DFT results

## inverse spinel dimagnesium titanate in Imma, +1.5% biaxial strain parallel to (010)
MACE-MPA-0 (machine-learned potential) results
elastic strain energy: 4.644 meV atom⁻¹
direction-averaged in-plane stress σip (positive for tension): 4.415 GPa

## TiMo₂Si₃Ge₃ in C2, uniaxial ε_[010] = +2.4%, ε⊥ = 0
PET-OMAD-S (machine-learned potential) results
elastic strain energy: 7.179 meV atom⁻¹
σ_uniaxial (tensile > 0): 6.488 GPa